Computed values

| compound | symmetry | functional | reflectance at 450 nm [%] | reflectance at 550 nm [%] | reflectance at 633 nm [%] | reflectance at 650 nm [%] |
|---|---|---|---|---|---|---|
| IrAcSbO | P4/nmm | r²SCAN | 26 | 37 | 38 | 36 |
| UCuGa | P63/mmc | r²SCAN | 55 | 55 | 54 | 55 |
| Sc$_{2}$YLaS$_{4}$ | P2/m | r²SCAN | 20 | 55 | 74 | 77 |
| Ca3Zn2Si3 | Cmcm | r²SCAN | 48 | 47 | 45 | 44 |
| Zr$_{3}$Hf$_{2}$Sc$_{3}$ | Immm | r²SCAN | 47 | 52 | 60 | 61 |
| Ni$_{4}$La$_{3}$Si$_{2}$ | C2/m | r²SCAN | 50 | 50 | 53 | 54 |
| Sc2RhPt3Si4 | P-4m2 | r²SCAN | 46 | 46 | 47 | 47 |
| Sr7Au3 | P63mc | r²SCAN | 64 | 70 | 67 | 67 |
| ThZr2Sn | Cmcm | r²SCAN | 52 | 53 | 56 | 56 |
| SnNiY | P$\bar{6}$2m | r²SCAN | 47 | 46 | 57 | 58 |
| Fe$_{4}$TiHf | F$\bar{4}$3m | r²SCAN | 53 | 65 | 62 | 62 |